Computed values

Compound & Space group & System & expt. & Method & Remark & Result \\
\hline
La4Pt2Pd2As3P & C2, #5 & - & - & DFT (PBEsol) & - & E_form -1.3 eV atom⁻¹ \\
PbCdS2 & P3m1, #156 & under 2 GPa & - & SevenNet-l3i5 (machine-learned potential) & - & V/N 29 Å^3/atom \\
β-lead dioxide & P42/mnm, #136 & under biaxial strain of +1% in the (001) plane & unstrained PbO2 (plattnerite, rutile type, P42/mnm): refractive index 2.3 (at 589 nm, mean) & DFT (PBEsol) & - & reflectivity at 589 nm 21.41 %; real refractive index (589 nm) 2.513; optical constant k at λ = 589 nm 0.670; real refractive index (193 nm) 2.080; optical constant k at λ = 193 nm 0.806 \\
Sc2Mn2Ga2C & C2/m, #12 & - & - & DFT (PBEsol) & - & V/N 14 Å^3/atom \\
delafossite silver aluminate & R-3m, #166 & uniaxial strain ε = +1.5% along [11-20] & - & WC & doubtful & orientationally averaged effective hole mass (harmonic average) 1.208 m₀ \\
Hf3ZrSe3Te5 & P3m1, #156 & under 4 GPa & - & HSE06+D3(BJ) & - & density of electronic states g(E) within roughly 0.4 eV on either side of the Fermi level 0.187 states/eV per atom \\
InGaSb2 & P3m1 & - & - & PET-OMat-S (machine-learned potential) & - & minimum optical phonon frequency ω_min at the Γ point (imaginary modes negative) 31.67 1/cm \\
H3PO4 & Cm & at 2 GPa & - & DFT-LDA & doubtful: it relaxed to a cell whose proportions differ from the given one's by over 8% & orientationally averaged effective hole mass (harmonic average) 2.052 m₀ \\